Simulation summary

B2GP-PLYP-D3(BJ)//ωB97X-D3(BJ) predicts that the gas-phase dissociative electron attachment e⁻ + Ru(CO)4(CNMe) → Ru(CO)4⁻ + CNMe (CNMe: methyl isocyanide) (remark: not checked against measurements) has a thermochemical threshold Eth(0 K) of -0.20 eV.

rev-vdW-DF2 predicts that the band of the bend of OH bonded to Si (the higher in wavenumber of 2 such; one mode per cell) at the reacting site before the step O-H* + O-SiH3* → (O)2SiH2* + H2 (earlier: SiH3(NiPr2) binds at O-H and loses NiPr2 as HNiPr2) on a-SiO2 (4.1 OH/nm²) (1.5 nm² surface cell) (remark: not checked against measurements; one small patch, and a learned potential made the glass) has an out-of-plane IR intensity per cell of 34 km/mol.

HSE06 ΔSCF on r²SCAN+rVV10 geometries predicts that a C atom (in C2H5O2; bonded to H, 2 O and C) of reacted acetic acid (turned into C2H5O2 (with H from the slab, on Si)) on H-capped Si(110) with H bonded 1:1 to the top-layer Si atoms (adsorbed at a surface density of 0.80 × 10¹⁴ per cm²) (remark: other products may be lower) has a binding energy Eb of the carbon 1s level with respect to the vacuum level of the surface without adsorbates (calibrated to one measured line) of 292.67 eV.

DD-PBE0 on HSE06 geometries predicts that C on O's site next to N on O's site in monoclinic HfO2 (P21/c) (charge 0, spin 1/2, on the O site with 4 Hf at a mean 2.20 Å and the O site with 3 Hf at a mean 2.08 Å, about C1 symmetry, nucleus: Hf with 6 O at 2.05 to 2.25 Å and 1 N at 2.55 Å, 3.87 Å from the atom with the most spin) (remark: this charge is never the stable one) has a Voronoi spin population of the atom of 0.016 electrons.

optB88-vdW//rev-vdW-DF2 gives the reaction BHOC(CH3)(CHC(CH3)(O))* → acac* + BH* on Mo(111) (acac: acetylacetonate) (remark: the same calculation in rev-vdW-DF2 missed its lab check; the barrier may be too low, as DFT didn't follow the whole path) an activation barrier relative to the adsorbed reactant of 0.67 eV.

optB86b-vdW on r²SCAN geometries predicts that Cu migration by the vacancy mechanism in TiAlN2 (I41/amd) (an ordered alloy, on N's site, paired with a vacancy of N) (remark: the same calculation in r2SCAN missed its lab check) has an activation energy of diffusion at a fixed vacancy concentration of 2.65 eV.

r²SCAN+rVV10 predicts that the reaction SiH2Cl2(g) → SiH2Cl* + Cl* (dissociative adsorption; SiH2Cl goes to the Ge atom and Cl to the Si atom) at two bonded surface atoms (bare Si and bare Ge) on hydrogen-passivated silicon (110) surface outside the reaction site (1.25 nm² supercell) has a ZPE(TS) − ZPE(adsorbed state) of -0.01 eV, a ZPE(TS) − ZPE(separated reactants) of 0.01 eV, a zero-point energy correction to the adsorption energy before reaction of 0.02 eV and a change in zero-point energy from the separated reactants to the product of 0.04 eV.

r2SCAN gives an O atom (bonded to 2 In and 1 Ga; 3.28 Å from the defect) at an O vacancy holding one H (charge -1; as H on metal; the missing O was bonded to 1 In and 2 Ga; nearest metals Ga at 1.6 Å, In at 2.3 Å, Ga at 2.6 Å, Zn at 3.5 Å and Ga at 3.5 Å) in low-density amorphous InGaZnO4 (5.53 g/cm³) (remark: not checked against measurements; a learned potential made the glass; metals trap two of the electrons, and in HSE06 such forms are almost never as stable as charge +1; includes a lasting rearrangement of the glass; without the cell's charged background, about 0.2 eV higher per unit of positive charge; with the core hole its sign may differ) an O 1s binding energy shift without final-state effects, relative to the O average in the defect-free film of -0.04 eV and a change in the atom's initial-state O 1s binding energy on introducing the defect of -0.09 eV.

ωB97M-V//ωB97X-D3(BJ) predicts that gaseous HfCpH⁻ (doublet, anion of: (cyclopentadienyl)hydridohafnium) has a relative electronic energy of the quartet state (doublet = 0) of 0.42 eV.

r²SCAN+rVV10 gives the band of the rock of CH2 bonded to C and S (mixed with the rock of CH3 bonded to C; one mode per cell) at the reacting site after the step EtSH → SEt* + H* (EtSH dissociates at a bond to H) on bare Ru(0001) (1.0 nm² cell) (remark: such values missed their lab check in r2SCAN+rVV10; the product may have lower forms) a harm. freq. of 760 cm⁻¹ and a ν̃_harm with H replaced by ²H of 564 cm⁻¹.

B3LYP-D4/C-PCM predicts that the second TS in the Ga-O bond-breaking reaction of the Ga2O3 model cluster Ga(OH)2(H2O)-OGa(OH)2(H2O) with H2PO4⁻(aq) (3 further explicit waters, etchant at 1 mol/L, a path on which the metal first binds the new group; at this point: Ga-O breaks) has a Ga–O distance to the leaving group of 3.061 Å and a magnitude of the imaginary vibrational frequency of 78 cm⁻¹.

PBEsol predicts that monoclinic ZrO2 of space group P21/c doped with Gd at a 12.5% cation-site fraction and F at a 6.25% anion-site fraction (zero stress, one Zr28Gd4O60F4 special quasirandom structure (SQS)) (remark: not checked against measurements) has a shortest pseudocubic lattice parameter of 5.199 Å, a median of the three pseudocubic lattice parameters of 5.237 Å and a length of the longest pseudocubic cell edge of 5.350 Å.